Formula, Symmetry, Method, Result
FeNi₂, Cm, r2SCAN+SOC, magnetic anisotropy constant 0.029 MJ/m³; magnetic anisotropy energy 0.0020 meV per magnetic atom
NpO₂F₂ (neptunyl(VI) fluoride), R3̄m, r2SCAN+rVV10, site moments (Np) 0.79 μB; site moments (O) -0.06 μB